When CrBr2 (C2/m) is calculated with PBEsol (remark: not the ground state), the largest local magnetic moment (spin contribution) is 3.429 μB.
When a free-standing 2D crystal of Bi₂Sb₂TeSe₅ is calculated with PBE+D3(BJ) (remark: doubtful: it includes the strain energy of another functional's geometry), the E_form is -0.2 eV/atom.
When Mg₂ZnAs₂P₄ (P-42m, #111) is calculated with PBE, the near-Fermi-level density of states (DOS, window half-width ≈ 0.4 eV) is 0.265 states/eV per atom.
When a neutral Se-on-W antisite (site 1 of 3) in NbW3Se8 (Pmm2) (24-atom cell) is calculated with LDA, the near-Fermi-level density of states (DOS, window half-width ≈ 0.4 eV) is 0.437 states/eV per atom.
When Ca₃Ag₃SbPAs (P-6, #174) is calculated with WC, the E_form is -0.8 eV/atom.
We ran LAK on a free-standing 2D crystal of SnSSe (Cm, #8) (2 layers thick) (remark: doubtful) and found that its ionization potential (IP) is 6.4 eV.
We ran PBEsol on YSc₂InN₄(100) (I-4m2, #119) (thickness t = 4.6 Å) and found that its ionization potential (IP) is 3.6 eV.
We ran PET-OMAD-S (machine-learned potential) on PtPdZn₂ (Cmcm, #63) and found that its Hill shear modulus is 63.69 GPa and its isotropic Young's modulus in the Voigt–Reuss–Hill (VRH) scheme is 169.7 GPa.
When Ga incorporated on the Zn sublattice (Ga_Zn) (site 1 of 3) in Zn₃InAlO₆ (R3m, #160) (1 out of 12) is calculated with PBEsol (remark: doubtful), the substitution energy E_sub is -0.3 eV.
When SnSi (F-43m, #216) is calculated with SevenNet-0 (machine-learned potential), the volume per atom is 28 Å³/atom.
When neutral interstitial H (Hᵢ) in epsilon-ZrH₂ (24 atoms per supercell) is calculated with r²SCAN, the displacement d_max of the most displaced host atom is 0.045 Å.
When Sr₄AlGaTa₂O₁₂ (P4/m, #83) is calculated with SevenNet-l3i5 (machine-learned potential), the largest normal-mode wavenumber at the simulation cell's Brillouin-zone center is 856.1 cm-1 and the alloy formation enthalpy from the P4/mcc parent compounds Sr₂GaTaO₆ and Sr₂AlTaO₆ is 0.373 meV atom⁻¹.
When a neutral Si-on-Sn antisite in SnSi7 (P-43m) (32-atom cell, Sn-rich) is calculated with LDA (remark: doubtful: it includes the strain energy of another functional's geometry), the energy of formation is -0.4 eV.
When the (11-20) surface of CuPt-ordered InGaAs2 (R3m) (12.5 Å film) is calculated with PBEsol, the surface energy σ is 0.6 J/m2.
When a neutral N vacancy (next to 1 Ge and 3 Mg) in MgGeN2 (P3m1) (36-atom cell, from the pure elements) is calculated with PET-OMat-S+D3(BJ) (machine-learned potential), the energy of formation is 1.3 eV.
We ran PET-MAD-S 1.6 (machine-learned potential) on Si₅C₃Sn₂ (Imm2, #44) and found that its volume per atom is 16 Å³/atom.
We ran PBEsol on HfTaO₄ (P4/mmm, #123) and found that its unit cell dimension a is 3.548 Å, its lattice parameter c is 4.930 Å, its D_calc is 11.33 g/cm3, its average nearest-neighbor distance is 2.150 Å and its average distance from Hf to its 8 nearest neighbors is 2.175 Å.
When Na₅Li₃F₈ (I4/mmm, #139) is calculated with PBE+D3(BJ) (remark: doubtful: it includes the strain energy of another functional's geometry), the alloy formation enthalpy from the Fm-3m parent compounds LiF and NaF is 60.42 meV atom⁻¹.
Measurements on Pd (fcc, Fm-3m) find a mean surface energy of 2.1 J/m². When the (110) surface of Pd (Fm-3m) (12.3 Å film) is calculated with EAM (force field), the surface energy σ is 1.5 J/m2.
We ran vdW-DF-C09 on Ge₃Sn₃N₈ (Pm, #6) and found that its volume per atom is 15 Å³/atom.
When SnSi₂S₆ (C2, #5) is calculated with MACE-MPA-0 (machine-learned potential), the elastic-constant Debye temperature T_D is 259.6 K.
We ran PBEsol on the (001) surface of Ni (Fm-3m) (7.0 Å film) and found that its near-Fermi-level density of states (DOS, window half-width ≈ 0.2 eV) is 1.861 states/eV per atom, its spin polarization near E_F is -82.17 % and its largest local magnetic moment (spin contribution) is 0.754 μB.
We ran PBE on a free-standing 2D crystal of BiSb₃Se₄Te₂ and found that its electron affinity χ is 4.6 eV.
When C54-TiSi₂(001) (thickness t = 8.5 Å) is calculated with LDA (remark: doubtful: it includes the strain energy of another functional's geometry), the surface energy σ is 2.3 J/m2.